At the LDA on r²SCAN+rVV10 geometries level, a (010) slab in vacuum with 5 cation layers cleaved from bulk θ-Al2O3 (space group C2/m) (Miller indices referred to a 11.8 × 2.9 × 5.6 Å cell, clean surface) (remark: not checked against measurements) shows an energy of the crystal that it was cut from relative to the bulk α (corundum, R-3c) phase of 127.8 meV per cation.